Task: estimate the DFT-PBEsol result for Cu(111)-supported W6 cluster (no reaction with the surface) (remark: the same calculation in r2SCAN+rVV10 missed its lab check; a larger cell may hold a lower, longer shape; rests on an intact structure that is metastable against reacting with the surface).
Answer: energy of the heaped or upright form less the flat-lying form -0.52 eV